First-principles data

HSE06-D3(BJ)//r2SCAN+rVV10 with a CCSD(T) cluster correction run on Si(100)-(2×1):H with one H on each dimer atom, etch step Cl2(g) → Cl (on its neighbour Si) + Cl (on the site's own Si), with the surface's Si-Si (the named bond) parted (the first reaction of Cl2 near the Si-Si dimer bond of (*Si)2(*SiH)SiH), in-plane supercell area: 1.18 nm2 (remark: r2SCAN+rVV10 missed its lab check on barriers; another bond may react more easily) finished: activation energy Ea, referenced to the adsorbed state = 0.74 eV, relative energy of the transition state, with the separated reactants as zero = 0.53 eV, reverse activation barrier, Ea,rev = 4.05 eV, Ea,overall (largest rise from any state to a later one) = 0.74 eV
r2SCAN+rVV10 run on a-SiO2 (4.1 OH/nm²), reaction O-H* + HfCp2Cl2 → O-Hf(C5H5)2Cl* + HCl (HfCp2Cl2 = dichlorobis(cyclopentadienyl)hafnium), 1.45 nm² periodic slab model (remark: this method missed its lab check on barriers; a lower path may exist; one patch of a glass that a learned potential made; the adsorbed and transition states count from slightly different forms of the surface; the slab has a lower form) finished: activation energy Ea referenced to the adsorbed state = 0.87 eV
ωB97M-V//r2SCAN+rVV10 run on a-HfO2 (6.7 OH/nm²), reaction O-H* + Ru(PhEt)(Et-chd) → O-Ru(PhEt)(Et-chd·H)* (Ru(PhEt)(Et-chd) = (1-ethyl-1,4-cyclohexadiene)(ethylbenzene)ruthenium), 1.19 nm² periodic slab model (remark: r2SCAN+rVV10 missed its lab check on barriers; a lower path may exist; a structure isn't fully relaxed; crowded by its periodic images; one patch of a glass that a learned potential made) finished: activation energy Ea referenced to the adsorbed state = 1.42 eV, transition-state level, with the zero of energy at the separated reactants = -0.12 eV
ωB97M-V//r2SCAN+rVV10 with a CCSD(T) cluster correction run on (0001) surface of β-Si3N4 with 6.0 NH2 nm⁻² and 6.0 NH nm⁻², etch step (*N)2(*NH)Si(NH2) + COF2(g) → (*N)2(*NH)SiF + NH2(COF)(g) (COF2 replacing NH2), in-plane supercell area: 1.50 nm2 (remark: r2SCAN+rVV10 missed its lab check on barriers; a barrierless path may exist) finished: activation energy Ea, referenced to the adsorbed state = 0.73 eV, relative energy of the transition state, with the separated reactants as zero = 0.27 eV, reverse activation energy from the adsorbed products = 2.58 eV, overall energy barrier, desorption included (largest energy rise from any state to any later state) = 0.73 eV
PBE0-D3(BJ) on r2SCAN+rVV10 geometries run on amorphous Al2O3, reaction Al-O + NH3 → Al-NH2 + H-O of one molecule with one Al-O bond, at one 1.77 Å bond picked as typical, with the attacked Al bonded to 4 O, and the leaving O to 3 Al at angles of 115° and 118° to the bond (remark: barely checked against measurements; a learned potential made the glass; other bonds change too; probably about 0.2 eV too low, to judge by coupled cluster on molecules; the search is unsure in glasses with a metal; includes the molecule's move from another atom, where it may react more easily; the attacked bond doesn't fully break; a higher saddle may lie on the way) finished: reaction barrier measured from the molecule's most stable state beside the bond = 1.33 eV
rev-vdW-DF2//r2SCAN+rVV10 run on bare copper(111), reaction phenol → C6H5O* + H* (by C-H scission), 0.88 nm² periodic slab model (remark: r2SCAN+rVV10 missed its lab check on barriers) finished: activation energy Ea referenced to the adsorbed state = 1.51 eV, transition-state level, with the zero of energy at the separated reactants = 0.85 eV
r2SCAN+rVV10 run on Cl/Ge(001)-(2×1), reaction SiH3(g) + Cl* → SiH3Cl(g) (abstraction by a radical) at a surface Ge atom, 2.56 nm² simulation cell (remark: this method missed its lab check on barriers; no saddle was found; the barrier from the intact adsorbed state is unknown) finished: forward barrier from the beginning of the reaction path = 0.00 eV, overall activation energy, largest rise from any state to a later one, with desorption included = 0.28 eV
r2SCAN+rVV10 run on hydrogenated amorphous silicon carbonitride (a-SiCN:H, 21 at.% H, Si46N32C26H28 cell), reaction Si-N + NH3 → Si-NH2 + H-N of one molecule with one Si-N bond, for the bond that gave the lowest TS in the search (remark: barely checked against measurements; the glass is a bond-switching model; this glass's gap and easiest reactions may be those of defects; probably about 0.2 eV too low, to judge by coupled cluster on molecules; the molecule may have easier ways to react) finished: reaction barrier measured from the molecule's most stable state beside the bond = 0.28 eV
rev-vdW-DF2//r2SCAN+rVV10 run on bare TiN(100) slab, reaction C5H13O2Si* → C3H7* + C2H6O2Si* at a full inhibitor layer of trimethoxy(propyl)silane (bound by Si(nPr)(OMe)3 → SiC5H13O2* + CH3O*; 1.7 per nm²), 1.78 nm² periodic slab model (remark: r2SCAN+rVV10 missed its lab check on layers' densities and losses; an unconfirmed saddle; the saddle may be that of another motion) finished: ΔE‡ = 1.56 eV
HSE06-D3(BJ)//r2SCAN+rVV10 run on non-crystalline TiO2 with 4.1 OH groups per square nanometre and Ru(CO)3(tmm·H) grafted onto O by reaction of Ru(tmm)(CO)3 with a surface O-H group, reaction Ru(CO)3(tmm·H)* + H2 → RuH(CO)3* + tmm·H2, 1.46 nm² periodic slab model (remark: not checked against measurements; one patch of a glass that a learned potential made) finished: activation energy Ea referenced to the adsorbed state = 1.30 eV, transition-state level, with the zero of energy at the separated reactants = 1.20 eV, energy of the adsorbed products relative to the separated reactants = -0.86 eV, ΔE, separated reactants → separated products = 0.69 eV, ΔE_rxn (separated reactants → separated products, surface annealed) = 0.28 eV, desorption energy E_des of the gas-phase product = 1.56 eV
rev-vdW-DF2//r2SCAN+rVV10 run on Si0.5Ge0.5(100)-(2×1), with one H on each dimer atom, etch step (*Ge)2(*SiH)Ge(OH) + H2O(g) → (*Ge)(*SiH)Ge(OH)2 + *GeH (H2O breaking the Ge-Ge back bond), 1.22 nm² cell (remark: r2SCAN+rVV10 missed its lab check on barriers; one random arrangement of the alloy) finished: forward barrier from the adsorbed state = 1.55 eV, transition-state energy minus the sum of the isolated reactant energies = 1.11 eV, reverse activation barrier = 0.74 eV
RPBE//r2SCAN+rVV10 run on bare bixbyite In2O3(111), etch step CH3Cl(g) → CH3 (on 1 O) + Cl (on 2 In) (CH3Cl breaking its C-Cl bond), 1.78 nm² cell (remark: not checked against measurements) finished: forward barrier from the adsorbed state = 1.68 eV, transition-state energy minus the sum of the isolated reactant energies = 1.58 eV, reverse activation barrier = 2.62 eV